Computed values

| Crystal | Symmetry | Case | Method | Remark | Result |
|---|---|---|---|---|---|
| short-circuited TiN(111)/wz-AlN(0001)/TiN(111) heterostructure with each electrode terminated by its Ti plane | - | 8 cation planes thick, rock-salt TiN strained to fit the film, abrupt single-domain model, with 2/3 N added for each outermost cation at its top interface, at the top electrode | PBEsol with a finer k-mesh on r²SCAN+rVV10 geometries | the same calculation in r2SCAN+rVV10 missed its lab check; an electrode reconstructed; includes any change in the interface's bonding | change in the electron barrier on polarization switching (pointing away from the electrode minus toward it) 0.12 eV |
| fluorinated m-HfO2(-111), F areal density 18.3 × 10¹⁴ cm⁻² | - | ligand transfer F* + AlCl2(CH3) → Cl* + AlFCl(CH3), which hands Cl to a top Hf atom (originally bonded to 5 F and 3 O), A = 1.31 nm² per surface cell | RPBE//r²SCAN+rVV10 | not checked against measurements; other bonds change too; the starting site has a lower form; the surface is metastable, as it has a lower form | reaction energy (from the most strongly bound state found to the separated products) 0.80 eV |
| HfZrO4 | #7 | S-for-O substitution, on the O sublattice with 2 Hf and 2 Zr neighbours, average bond length 2.19 Å, total magnetization 0 μB for q = +6 and 1 μB for q = +5 | HISS + one-dimensional multiphonon theory with HSE06 coupling | it has rearranged away from the named sites; one charge is never the lowest (negative U); an unsure charge correction; the carrier moves to other atoms on the way, and a lower barrier may exist; a lower structure may be missing; other routes probably dominate; such values missed their lab check badly, and real capture can be far faster | direct multiphonon capture cross-section at 300 K (electron capture at charge +6) 1.8e-17 cm² |
| amorphous indium zinc oxide with an atomic In:Zn ratio of 1:2 | - | H atom (of a hydroxyl; nearest O at 0.974 and 1.98 Å; its O has Zn at 2.04 Å (which has 4 O), In at 2.16 Å (6 O), Zn at 2.20 Å (5 O)) at interstitial H (charge +1; as a hydroxyl; nearest metals Zn at 2.4 Å, Zn at 2.5 Å, Zn at 2.5 Å, In at 2.6 Å and Zn at 2.6 Å) | HSE06 on r²SCAN geometries | such values missed their lab check, which had only other elements; a learned potential made the glass | quadrupole coupling C_Q of ²H 0.272 MHz; field-gradient asymmetry η 0.04 |
| Al7BN8 | #8 | interstitial Ag, alloy with an ordered atomic arrangement | DD-RSH-CAM | this charge state isn't settled | distance from the Ag atom to its nearest neighbour, N (charge +5) 2.22 Å; distance from the Ag atom to its nearest neighbour, N (charge +4) 2.18 Å; distance from the Ag atom to its nearest neighbour, B (charge +1) 1.99 Å; distance from the Ag atom to its nearest neighbour, B (charge 0) 2.04 Å; distance from the Ag atom to its nearest neighbour, B (charge -1) 1.99 Å |
| ZnS | #216 | sulfur on the zinc sublattice at the Zn-core 30° Shockley partial dislocation, Burgers vector 1/6⟨112⟩, line along ⟨110⟩, glide plane (111), core structure: glide set, unreconstructed, one defect per 15.2 Å of line | HSE06 on r²SCAN geometries | not checked against measurements | most stable charge state (at the core, Fermi level at mid-gap) -2 e; most stable charge state (in the bulk, Fermi level at mid-gap) 0.00 e; transition level above the bulk valence band (+2/+1, in the bulk) 0.19 eV; transition level above the bulk valence band (+1/0, in the bulk) 0.70 eV; transition level above the bulk valence band (0/-1, in the bulk) 1.96 eV; transition level above the bulk valence band (-1/-2, in the bulk) 2.26 eV |
| hydroxylated α-cristobalite SiO2(101) (single silanols, 4.9 OH/nm²) | - | reaction O-SiH3* + H2Se → O-SiH2(SeH)* + H2 (co-reactant's ligand exchange; following O-H* + SiH3(NiPr2) → O-SiH3* + HNiPr2; the grafted Si is bonded to one O of the surface), lateral cell size 1.63 nm² | r²SCAN+rVV10 | - | length of the new Si-Se bond in the product 2.28 Å |
| a free-standing (101) film of 6 cation layers cut from tetragonal (P42/nmc) ZrO2 | - | indexed on a 3.6 × 3.6 × 5.2 Å cell, bare, doped with 1 Ta for Zr and 1 N for O per 45 Å² cell, dopants in the second cation layer | one-shot HSE06 on r²SCAN+rVV10 orbitals and geometries | not checked against measurements | solution energy (taking up monoclinic TaON and giving off monoclinic ZrO2) 0.360 eV per Ta |
| reaction O3* → O2* + O* on Ru(10-15) precovered with 2.2 TMM per nm² | - | 1.35 nm² cell, tmm: trimethylenemethane | harmonic transition-state theory on r²SCAN+rVV10//rev-vdW-DF2 | the same calculation in rev-vdW-DF2 missed its lab check on clean surfaces' barriers; an adsorbed state may be short-lived; it may split as it lands; the layer has a lower arrangement that the search missed; the layer rearranges into a higher form than its reference, and a lower one may exist; the search may have missed a lower arrangement of the layer; the barrier may be far too high, as the top wasn't joined to the reactant; no saddle, as the path falls straight to the products; further bonds break past the saddle | log10 of the forward rate constant in s⁻¹ (200 °C) 6.5; log10 of the forward rate constant in s⁻¹ (300 °C) 7.6; log10 of the forward rate constant in s⁻¹ (400 °C) 8.3 |
| reaction Si2Cl6* → 2 SiCl3* on Si-terminated CoSi2(111) precovered with 3.4 (Cp) per nm² | - | lateral cell area: 1.49 nm² | harmonic transition-state theory on rev-vdW-DF2 | this method missed its lab check on clean surfaces' barriers; the layer rearranges into a higher form than its reference, and a lower one may exist; the search may have missed a lower arrangement of the layer; the barrier may be too low, as DFT didn't follow the whole path; DFT didn't follow the whole path; may be too fast, as any rise to the separated fragments isn't counted | log10 of the forward rate constant in s⁻¹ (200 °C) -19.5; log10 of the forward rate constant in s⁻¹ (300 °C) -14.0; log10 of the forward rate constant in s⁻¹ (400 °C) -10.1; log10 of the reaction probability per collision from the gas (300 °C, if the layer doesn't block it) -26.7 |
| the gas-phase protolysis MoO2F2 + H2O2 → MoO2(OOH)F + HF | - | - | ωB97M-V//ωB97X-D3(BJ) | - | Eckart tunneling factor at the highest transition state (100 °C) 1.2; Eckart tunneling factor at the highest transition state (200 °C) 1.2; Eckart tunneling factor at the highest transition state (300 °C) 1.1; Eckart tunneling factor at the highest transition state (400 °C) 1.1 |
| reaction Ir(acac)(CO)2* + O* → Ir(acac)(CO)* + CO2* on Ir(111) precovered with 7.4 O per nm² | - | 1.61 nm² cell, acac: acetylacetonate | RPBE//rev-vdW-DF2 | the barrier may be too low, as DFT didn't follow the whole path | activation barrier from the separately adsorbed reactants 1.54 eV |
| HfO2 on (001)-oriented Ge | - | O atom (bonded to 2 Hf at 1.94 to 1.98 Å with an angle of 165°; 3.3 Å from the defect's centre; 2.3 Å into the amorphous HfO2 from the interface) at a Ge dangling bond (backed by two Ge and one O) with added F (charge 0; 0.2 Å into the amorphous HfO2 from the interface) in a stack | PBEsol ΔSCF on HSE06 geometries | atoms' shifts narrowly missed their lab check; one small model of the interface | core-level O 1s binding-energy shift (relative to the mean line inside the amorphous HfO2 without the defect) -0.89 eV; initial-state part of the O 1s shift (relative to the mean line inside the amorphous HfO2 without the defect) -0.78 eV; final-state (screening) part of the O 1s shift (relative to the mean line inside the amorphous HfO2 without the defect) -0.11 eV |
| [Sb(OH)6]⁻ + H4SiO4 = [Sb(H3SiO4)(OH)5]⁻ + H2O (aqueous) | - | ligand, in any protonation state: silicate | r²SCAN-D4/SMD//B3LYP-D4 with no outer waters | not checked against measurements, and ωB97M-V/SMD's mean absolute error on binding constants is 9.3 log units | log10 of the equilibrium constant at 25 °C 2.6 |
| V adatom on a free-standing 1H-WSe2 monolayer with a nearest-neighbour Se divacancy in the top layer | - | - | r²SCAN+rVV10 | not checked against measurements | barrier to pass through the sheet from where it lands (from above) 2.81 eV; barrier to pass through the sheet from where it lands (from below) 0.73 eV |
| SiI2 on Si-terminated NbSi2(10-12) with 15.6 preadsorbed Si atoms per nm² | - | lateral cell area: 1.53 nm² | rev-vdW-DF2 | the surface itself rearranges; the layer rearranges into a lower form than its reference; an adsorbed state may be short-lived; the layer has a lower arrangement that the search missed; the layer is metastable | net Bader charge on the adsorbate -0.27 e; work function change on adsorption 0.07 eV; highest harmonic wavenumber of the adsorbate 338 cm-1 |